DFT results

| Crystal | System | Theory | Remark | IR band intensity per simulation cell (sum over both field directions parallel to the surface) [km/mol] |
|---|---|---|---|---|
| (0001) face of beta-Si₃N₄ carrying 6.0 NH₂ sites and 6.0 NH sites per nm² | band of the symmetric N-H stretch of NH2 bonded to Si (one mode per cell) at the reacting site after the step N-H* + HfBr4 → N-HfBr3* + HBr, in-plane cell area of 1.5 nm² | PBEsol | not checked against measurements; the product may have lower forms; rough, from few k-points | 55 |
| SiO₂(101) (α-cristobalite, 4.9 single silanols/nm²) | band of the symmetric C-H stretch of CH3 bonded to C (one mode per cell) at the reacting site after the step O-H* + SiMe3(OEt) → O-SiMe2(OEt)* + CH4, in-plane cell area of 1.6 nm² | PBEsol | not checked against measurements; the product may have lower forms; rough, from few k-points | 6.6 |